DFT results

NiTi₂NbN₅ [Cm] by r2SCAN → maximum on-site magnetic moment 1.38 μ_B, μ0M 0.00 T, energy change from FM to the most stable non-FM ordering -28 meV per magnetic atom
TaMnAl [Imma] by r2SCAN → maximum on-site magnetic moment 2.92 μ_B, μ0M 0.00 T, modulus of the electron spin polarization P(EF) 0.00 %, energy change from FM to the most stable non-FM ordering -138 meV per magnetic atom